First-principles data

When cubic Zn4Ba4Ge19 [I-43m, no. 217] is calculated with r2SCAN, the bulk modulus is 62 GPa. When Fe2CoPb [Cmcm] is calculated with r2SCAN, the bulk modulus is 94 GPa. When NdNiGe [I41md] is calculated with PBEsol, the bulk modulus is 105 GPa. When rhombohedral Nb2TaC2 [R-3m, no. 166] is calculated with r2SCAN, the bulk modulus is 264 GPa. When Hf3Tl2B4 [P-6m2] is calculated with r2SCAN, the bulk modulus is 144 GPa. When orthorhombic Mg3V2O8 (magnesium orthovanadate) [Cmce, no. 64] is calculated with r2SCAN+U, the bulk modulus is 121 GPa. When tetragonal CuRuMn2 [P4/mmm, no. 123] is calculated with r2SCAN, the bulk modulus is 150 GPa. We ran r2SCAN on triclinic RuP (ruthenium monophosphide) [P-1, no. 2] and found that its bulk modulus is 219 GPa. When CsSrRu4As4 [P4/nmm] is calculated with r2SCAN, the bulk modulus is 60 GPa. We ran r2SCAN on NaRh5P3 [Cmcm] and found that its bulk modulus is 155 GPa. When tetragonal MnHgTe2 [P-4m2, no. 115] is calculated with r2SCAN+rVV10, the bulk modulus is 43 GPa. We ran r2SCAN+rVV10 on tetragonal SnAl4Sb2Te [I-4, no. 82] and found that its bulk modulus is 53 GPa.